Task: estimate the ωB97M-V//ωB97X-D3(BJ) result for gaseous CoO2 (name: cobalt dioxide) (remark: a ground state's spin is unsure; spin-contaminated).
Answer: electronic energy of the sextet state with respect to the quartet state 0.11 eV

Q: What does PBE0-D3(BJ)//ωB97X-D3(BJ) give for gaseous W(OH) (name: hydroxotungsten) (remark: a ground state's spin is unsure)?
A: The electronic energy of the sextet state with respect to the quartet state is -0.32 eV.

Task: estimate the r2SCAN-D4//ωB97X-D3(BJ) result for gaseous Mo(CNMe)⁻ (quartet, anion of: (methyl isocyanide)molybdenum).
Answer: electronic energy of the sextet state with respect to the quartet state 0.08 eV

Q: What does B2GP-PLYP-D3(BJ)//ωB97X-D3(BJ) give for gaseous WS⁻ (quartet, anion of: tungsten monosulfide) (remark: a ground state's spin is unsure; spin-contaminated)?
A: The electronic energy of the sextet state with respect to the quartet state is 0.19 eV.

Task: estimate the r2SCAN-D4//ωB97X-D3(BJ) result for gaseous FeCpCl⁺ (quartet, cation of: chloro(cyclopentadienyl)iron) (remark: a ground state's spin is unsure).
Answer: electronic energy of the sextet state with respect to the quartet state 0.02 eV and doublet-state electronic energy with respect to the quartet state 0.21 eV

Q: What does ωB97M-V//ωB97X-D3(BJ) give for gaseous NbF⁻ (quartet, anion of: niobium monofluoride) (remark: a ground state's spin is unsure)?
A: The electronic energy of the sextet state with respect to the quartet state is 0.30 eV.

Task: estimate the ωB97M-V//ωB97X-D3(BJ) result for gaseous ReH3⁺ (quartet, cation of: rhenium trihydride).
Answer: electronic energy of the sextet state with respect to the quartet state 0.24 eV

Q: What does B2GP-PLYP-D3(BJ)//ωB97X-D3(BJ) give for gaseous Fe(acac)2⁻ (quartet, anion of: bis(acetylacetonato)iron)?
A: The electronic energy of the sextet state with respect to the quartet state is 0.11 eV.